Formula  Space group  Method  Result  measured
LaMnGe  #129  PBE  ΔE_f -0.49 eV/atom  -
TiAs2O7  C2  r2SCAN+D4  ΔE_f -1.93 eV/atom  -
NaCl-type rubidium bromide  -  DD-r2SCANH with spin-orbit coupling  calculated energy gap 7.38 eV  band gap 7.4 eV (rocksalt)
KZn₄P₃  #166  r2SCAN+rVV10  ρ 4.16 g/cm3; energy relative to competing phases -3 meV/atom; E_coh 2.68 eV/atom  -